Calculated properties

* amorphous Al₂O₃ surface with an OH density of 7.2 nm⁻², reaction [C4H9O3P]H* + Ru(EtCp)2 → [C4H9O3P]Ru(EtCp)* + EtCpH (Ru(EtCp)2 = bis(ethylcyclopentadienyl)ruthenium) at a full inhibitor layer of butylphosphonic acid (bound by BuPO3H2 + OH* → PC4H10O3* + H2O; 5.4 per nm²), 1.11 nm² slab cell, gas phase at 10 Pa: transition-state theory on rev-vdW-DF2//r2SCAN+rVV10 (remark: not checked against measurements; an unconfirmed saddle; one patch of a glass that a learned potential made; the reference layer relaxed to a lower form; the separated products may be too high; the slab has a lower form; with estimated vibrations) log10 of the site-normalised net rate (s⁻¹) at 150 °C, parallel reactions not considered -37.1, log10 of the site-normalised net rate (s⁻¹) at 250 °C, parallel reactions not considered -30.5, log10 of the site-normalised net rate (s⁻¹) at 350 °C, parallel reactions not considered -26.0
* cubic silicon diphosphide, r2SCAN lattice parameters and atomic positions: LAK + Boltzmann transport with a constant mean free path (remark: not checked against measurements) transverse orbital magnetoresistance Δρ/ρ at Bλ = 100 T nm (averaged over three axes) 3.2 %, transverse orbital magnetoresistance Δρ/ρ at Bλ = 1000 T nm (averaged over three axes) 130 %, ordinary (orbital) longitudinal magnetoresistance averaged over three axes at a field–mean-free-path product of 100 T nm 0.54 %, ordinary (orbital) longitudinal magnetoresistance averaged over three axes at a field–mean-free-path product of 1000 T nm 6.3 %
* the gas-phase reaction CuF → Cu + F: a collision-limit estimate on ωB97M-V//PBE0-D3(BJ) with Lindemann falloff (remark: not checked against measurements) log10(k_max / s⁻¹) at 300 °C in 100 Pa N₂, with k_max an upper bound on the rate constant -30.6
* adsorbate-free Ir(111), intact adsorbed CO, adsorbate coverage of 0.98 per nm²: r2SCAN on r2SCAN+rVV10 geometries work function (WF) of the surface with the adsorbed species 5.66 eV
* ε-cobalt monosilicide, In(Si) center: DFT (PBEsol) (remark: not checked against measurements) algebraically smallest eigenvalue of Pij, the elastic dipole tensor (positive if the crystal expands) 12.7 eV, second-largest principal component of the elastic dipole tensor (positive if the defect expands the lattice) 12.7 eV, maximum eigenvalue of the elastic dipole tensor Pij (positive = expansive) 18.4 eV
* clean Si(001)-2×1, band of the Si-Si stretch of SiH2 bonded to Cl and Si (mixed with the motion of the slab's own bonds; one mode per cell) at the reacting site after the step SiH3Cl(g) → SiH2Cl* + H* (at the two atoms of one dimer (bare Si and bare Si)), 2.4 nm² cell: rev-vdW-DF2 (remark: not checked against measurements; the product may have lower forms) infrared band strength per cell for out-of-plane polarisation 0.4 km/mol
* In2O3 (Ia-3) with Sc on 3.12% of the In sites (9.5×10²⁰ cm⁻³), periodic array of neutral dopants, site beside 6 O, at the undoped r2SCAN lattice, site symmetry 2, no spin-orbit coupling: LAK on r2SCAN geometries (remark: not checked against measurements; another form is close in energy, and other methods may prefer it) calculated energy gap between the highest occupied and lowest unoccupied bands of the doped cell on the k-point mesh 1.989 eV
* TiN(100) (clean surface), aniline adsorbed, lateral cell area: 1.16 nm²: r2SCAN+rVV10 (remark: not checked against measurements) E_ads of the molecule (negative = bound) -1.35 eV